Calculated properties

amorphous In$_{2}$O$_{3}$, O atom (bonded to 4 In; 3.12 Å from the defect) at an O vacancy holding two H (charge 0; as two H on metals; the missing O was bonded to 4 In; nearest metals In at 2.1 Å, In at 2.4 Å, In at 2.7 Å, In at 2.8 Å and In at 3.5 Å) | r2SCAN (remark: such values missed their lab check; a learned potential made the glass; includes a lasting rearrangement of the glass) | quadrupole coupling C_Q of ¹⁷O: 2.00 MHz | field-gradient asymmetry η: 0.87
Si(001)-(2×1):Cl surface, band of the Ge-Cl stretch of Cl bonded to Ge (one mode per cell) at the reacting site before the step SiCl2(g) + Cl* → SiCl3* (at a surface Ge atom next to Ge), computational cell 2.4 nm² in area | PBEsol | harmonic wavenumber: 396 cm-1
oxygen vacancy near the a-Al$_{2}$O$_{3}$/a-InGaZnO$_{4}$ interface, distance to interface 2 = 3.1 Å, in a-Al$_{2}$O$_{3}$, Al coordination number 3 | HISS (remark: one site in one model; one charge is only metastable; not converged with the cell's size; a lower structure may be missing; the same calculation in HSE06 missed its lab check) | transition level above valence band of amorphous InGaZnO4 (+2/+1): 4.85 eV | transition level above valence band of amorphous InGaZnO4 (+2/0): 4.56 eV
SrNi3Ge2 [P63/mmc], (10-11) top surface, current in that plane and perpendicular to [-12-10], single crystal with fully diffuse surfaces | r2SCAN + a Boltzmann size-effect model (remark: not checked against measurements; its bulk resistivity comes from a calculation that missed its lab check) | thin-film resistivity at 295 K (5 nm thick): 383 μΩ cm | thin-film resistivity at 295 K (10 nm thick): 282 μΩ cm | thin-film resistivity at 295 K (20 nm thick): 228 μΩ cm
BMe3 adsorbed on bare Co(0001), coverage 1.19 × 10¹⁴ cm⁻², molecular state | r2SCAN+rVV10 | shortest bond from adsorbate B to surface Co: 2.38 Å | shortest bond from adsorbate C to surface Co: 2.32 Å | largest change in B-C bond length on adsorption: 0.052 Å | largest change in C-H bond length on adsorption: 0.045 Å
HfO$_{2}$ [#14], baddeleyite-type, a < b < c setting, β = 100°, fully relaxed uniaxial tension in the [001] direction | r2SCAN | volume change (at 7.8% tensile strain): 4.1 %
amorphous InZnO_x (In/Zn = 2/1), O atom (bonded to 2 In and 1 Zn; to 3 In and 1 Zn without the defect; 3.06 Å from the defect) at interstitial H (charge -1; as a hydroxyl; nearest metals Zn at 2.5 Å, Zn at 2.6 Å, In at 2.6 Å, In at 2.6 Å and In at 2.8 Å) | HSE06 on r2SCAN geometries (remark: such values missed their lab check; a learned potential made the glass; it may ionize in a larger cell; metals trap two of the electrons, and in HSE06 such forms are almost never as stable as charge +1; includes a lasting rearrangement of the glass) | quadrupole coupling C_Q of ¹⁷O: 2.79 MHz
thermal Ir ALD on Ir(111) (Ir(acac)3 + O$_{2}$), doses: 10 Pa for 2 s then 100 Pa for 10 s, with 5 s purges, acac: acetylacetonate | a mean-field microkinetic model on r2SCAN+rVV10//rev-vdW-DF2 (worse than guessing on published processes) (remark: this model missed its lab check; the model has no sink for the precursor's carbon, so any that stays limits growth) | lowest temperature of the ALD window (scanned from 50 to 400 °C): 250 °C
w-AlN, Si substitutional on N, charge +1, spin 1, about Cs symmetry, nucleus: N with 4 Al at 1.86 to 1.90 Å, 3.04 Å from the atom with the most spin, mean of 2 alike | HSE06 | net p spin on the atom (in its PAW sphere): 0.057 electrons
cubic Y$_{2}$O$_{3}$ [#206], O vacancy, charge +1, spin 1/2, about C1 symmetry, nucleus: Y with 5 O at 2.17 to 2.27 Å, 4.23 Å from the atom with the most spin | DD-PBE0 on HSE06 geometries | net spin on the atom (in its Voronoi cell): 0.175 electrons
O$_{2}$ adsorbed on the Ru (10$\bar{1}$5) facet | RPBE//rev-vdW-DF2 (remark: the same calculation in rev-vdW-DF2 missed its lab check; some starts fell apart, so it may be short-lived) | adsorption energy (negative if bound): -2.23 eV | formation energy (against H2O(g) and H2(g)): 2.49 eV
C [Fd-3m], interstitial Cu, charge +1, no free-carrier scattering | PBEsol (partly with r2SCAN force constants) + T-matrix and Boltzmann transport (remark: the same calculation in r2SCAN missed its lab check on dopants that give free carriers; may not be converged in the phonon mesh; from a small supercell, whose images affect the defect strongly; rough, as a distortion around the defect is nearly unstable) | lattice thermal conductivity at 300 K (1e17 defects/cm³): 2250 W/(m K) | lattice thermal conductivity at 300 K (1e18 defects/cm³): 2050 W/(m K) | lattice thermal conductivity at 300 K (1e19 defects/cm³): 1200 W/(m K) | lattice thermal conductivity at 300 K (1e20 defects/cm³): 284 W/(m K) | lattice thermal conductivity at 300 K (1e21 defects/cm³): 45.1 W/(m K)
polar orthorhombic (Pca21) HfO2 with Fe on 18.8% of the cation sites and compensating vacancies on 4.69% of the O sites, stress-free, one quasi-random Hf26Fe6O61 cell | HSE06 (remark: not checked against measurements) | mean optical permittivity: 4.52
wurtzite CoO(0001) with 5.7 bridging OH per nm² (a model of native cobalt oxide), reaction [C4H9S]* + Hf(NMe2)4 → NMe2* + [C4H9S]Hf(NMe2)3 (Hf(NMe2)4 = tetrakis(dimethylamido)hafnium) at a full inhibitor layer of butanethiol (bound by BuSH + OH* → C4H9S* + H2O; 5.7 per nm²), surface cell area 1.40 nm², p = 10 Pa | transition-state theory on rev-vdW-DF2//r2SCAN+rVV10 (remark: not checked against measurements; from a constrained structure, not a true saddle; the final products' energy is unknown; this method nearly closes the oxide's gap; with estimated vibrations) | log10 of the net rate per site in s⁻¹, ignoring competing reactions (150 °C): -101.3 | log10 of the net rate per site in s⁻¹, ignoring competing reactions (250 °C): -82.9 | log10 of the net rate per site in s⁻¹, ignoring competing reactions (350 °C): -70.5
amorphous In-Zn oxide (In:Zn = 1:2), In atom (bonded to 5 O; to 6 O without the defect; 2.65 Å from the defect) at an O vacancy holding two H (charge +2; as one H on metal and a hydroxyl; the missing O was bonded to 2 In and 2 Zn; nearest metals Zn at 2.0 Å, In at 2.1 Å, In at 2.6 Å, Zn at 3.0 Å and Zn at 3.0 Å) | LAK on r2SCAN geometries (remark: such values missed their lab check, which had only other elements; a learned potential made the glass) | quadrupole coupling C_Q of ¹¹⁵In: -248 MHz
gaseous HfCp(OH), name: (cyclopentadienyl)(hydroxo)hafnium | r2SCAN-D4//ωB97X-D3(BJ) | electronic energy of the triplet relative to the singlet: 0.02 eV
a-InGaZnO (In:Ga:Zn = 5:1:6), O atom (bonded to 2 In and 1 Zn; 3.11 Å from the defect) at an O vacancy holding one H (charge -1; as H on metal; the missing O was bonded to 1 In, 1 Ga and 2 Zn; nearest metals Zn at 2.0 Å, In at 2.1 Å, Zn at 2.3 Å, Ga at 2.4 Å and Zn at 2.9 Å) | HSE06 on r2SCAN geometries (remark: such values missed their lab check; a learned potential made the glass; it may ionize in a larger cell; metals trap two of the electrons, and in HSE06 such forms are almost never as stable as charge +1) | quadrupole coupling C_Q of ¹⁷O: 4.31 MHz
wurtzite GaN co-doped with Ca (8.33% of cation sites) and Si (8.33% of cation sites), no applied stress, one quasirandom Ga$_{40}$Ca$_{4}$Si$_{4}$N$_{48}$ supercell, single-domain homogeneous reversal by way of the h-BN-type structure | PBEsol (remark: the same calculation in r2SCAN+rVV10 missed its lab check; real films switch at far lower fields) | intrinsic coercive field from the path's steepest slope (forward): 40.3 MV/cm | intrinsic coercive field from the path's steepest slope (backward): 42.0 MV/cm
CuAuSn [I4/mmm], r2SCAN structure | PBEsol | mean Fermi velocity: 11.2 ×10⁵ m/s
amorphous InGaZnO4 of low density (4.75 g/cm³), O atom (bonded to 2 In and 1 Ga; 3.90 Å from the defect) (the lower in coupling of 2 such) at interstitial H (charge -1; as H on metal; nearest metals Ga at 1.5 Å, In at 3.0 Å, Ga at 3.2 Å, Ga at 3.4 Å and Ga at 3.5 Å) | LAK on r2SCAN geometries (remark: such values missed their lab check; a learned potential made the glass; usually not the lowest form at this charge) | quadrupole coupling C_Q of ¹⁷O: -3.70 MHz
the reaction SiHF* → SiF* + H* on Si-terminated C54-TiSi2(111) | harmonic transition-state theory on optB88-vdW//rev-vdW-DF2 (remark: the same calculation in rev-vdW-DF2 missed its lab check on barriers; the surface itself rearranges) | log10 of the forward rate constant in s⁻¹ (200 °C): 6.1 | log10 of the forward rate constant in s⁻¹ (300 °C): 7.2 | log10 of the forward rate constant in s⁻¹ (400 °C): 8.0 | log10 of the backward rate constant in s⁻¹ (300 °C, per site at unit coverages): 9.5
an adlayer of CO on N-terminated ε-TaN(10-11), 1.12 nm² cell | RPBE//rev-vdW-DF2 (remark: not checked against measurements) | mean adsorption energy per adsorbate (negative if bound) (14.3 per nm²): -0.26 eV
amorphous In-Ga-Zn oxide (In:Ga:Zn = 10:1:1), O atom (neighbours In at 2.10 Å (which has 5 O), In at 2.10 Å (5 O), In at 2.19 Å (6 O)), defect-free, quenched sample 2 | r2SCAN (remark: not checked against measurements; a learned potential made the glass) | initial-state O 1s binding-energy shift (relative to its element's mean in the defect-free film): -0.22 eV
bare m-ZrO$_{2}$($\bar{1}$11) surface, ligand transfer O* + Hacnac → O-H* + acnac* (acnac = 4-iminopent-2-en-2-olate), which hands acnac to a top Zr atom (originally bonded to 6 O), periodic surface cell, 1.33 nm² in area | HSE06-D3(BJ)//r2SCAN+rVV10 (remark: not checked against measurements) | adsorption energy before reaction (negative if bound): -2.14 eV | reaction energy (from the separated reactants to the product): -2.16 eV | reaction energy (from the separated reactants to the product, in the surface's lowest form found): -2.46 eV
zinc-blende SiGe [F-43m], vacancy of Ge, an ordered alloy, charge -1, spin 1/2, about Cs symmetry, nucleus: Si with 4 Ge at 2.40 Å, 4.1 Å from the atom with the most spin, mean of 2 alike | PBEsol on HSE06 geometries (remark: a lower, rearranged state exists; the state is in doubt; the ground state is unsure) | net spin on the atom (in its Voronoi cell): 0.020 electrons
the aqueous conversion of [Mg(NO3)(H2O)5]⁺ (octahedral, singlet, ligand bound by 1 O) to [Mg(NO3)(H2O)4]⁺ (octahedral, singlet, ligand bound by 2 O), balanced by liquid water; ligand, in any protonation state: nitrate | PBE0-D3(BJ)/SMD//B3LYP-D4 with no outer waters (remark: not checked against measurements) | standard Gibbs energy change at 25 °C: 3.6 kJ/mol
Me-amd adsorbed on Cu(111), Me-amd: N,N'-dimethylacetamidinate | optB88-vdW//rev-vdW-DF2 (remark: the same calculation in rev-vdW-DF2 missed its lab check) | formation energy (against CH4(g), NH3(g) and H2(g)): 3.61 eV
HfO$_{2}$:Ti (6.25 cat%) in the monoclinic P21/c phase, Hf$_{30}$Ti$_{2}$O$_{64}$ SQS supercell, one configuration, matched to the polar phase's (111) plane at +3% biaxial strain, own lowest-energy orientation | r2SCAN+rVV10 | mean Born effective charge of Ti: 5.10 e | mean Born effective charge of Hf: 5.18 e | mean Born effective charge of O: -2.59 e
the reaction AlF* → Al* + F* on Al-terminated γ-TiAl(110) | harmonic transition-state theory on optB88-vdW//rev-vdW-DF2 (remark: the same calculation in rev-vdW-DF2 missed its lab check on barriers; the saddle has no imaginary mode on a rigid slab) | log10 of the forward rate constant in s⁻¹ (200 °C): 3.4 | log10 of the forward rate constant in s⁻¹ (300 °C): 4.9 | log10 of the forward rate constant in s⁻¹ (400 °C): 6.1 | log10 of the backward rate constant in s⁻¹ (300 °C, per site at unit coverages): 12.2 | log10 of the reaction probability per collision from the gas (300 °C): 0.0
CH$_{2}$ adsorbed on Si-terminated PtSi(011) (axes b < a < c) | rev-vdW-DF2 | net Bader charge on the adsorbate: -0.80 e | work function change on adsorption (one adsorbate per 1.58 nm²): -0.11 eV | highest harmonic wavenumber of the adsorbate: 3103 cm-1
disordered RuO$_{2}$ layer on Ru(0001), with 3.8 OH per nm² (a model of ruthenium's native oxide), reaction [C4H12NSi]* + Ru(tmm)(CO)3 → [C4H12NSi]Ru(tmm)(CO)2* + CO (Ru(tmm)(CO)3 = tricarbonyl(trimethylenemethane)ruthenium) at a full inhibitor layer of bis(dimethylamino)dimethylsilane (bound by SiMe2(NMe2)2 + H* → SiC4H12N* + C2H7N; 1.9 per nm²), less one molecule per cell,, 1.57 nm² of surface per supercell | r2SCAN+rVV10 (remark: not checked against measurements; an unconfirmed saddle; one patch of a glass that a learned potential made) | transition-state energy (relative to the separated reactants): 1.16 eV | activation barrier (from the adsorbed state): 2.09 eV
aqueous cleavage of the Sn-O bond of Sn(OH)3-OSn(OH)2CH3 (a cluster model of a tin-oxo resist) by HF2⁻, 3 additional explicit waters, etchant concentration 1 mol/L, via initial coordination of the entering group to the metal | ωB97M-V/SMD//B3LYP-D4 (remark: this method missed its lab check; another path, with a much lower barrier, may be taken instead; the metal has fewer neighbors than in many solids, so may react far more easily than its film; the metal may hold too few waters; ωB97M-V's barriers on metals are below measured ones; forms with a further bridge, which can be much lower, were left out) | gas-phase electronic part of the Gibbs energy barrier at 25 °C: 61.9 kJ/mol | continuum solvation part of the Gibbs energy barrier at 25 °C: -16.2 kJ/mol | zero-point part of the Gibbs energy barrier at 25 °C: -8.1 kJ/mol | thermal enthalpy part of the Gibbs energy barrier at 25 °C: 0.3 kJ/mol | entropic (-TΔS) part of the Gibbs energy barrier at 25 °C: -1.6 kJ/mol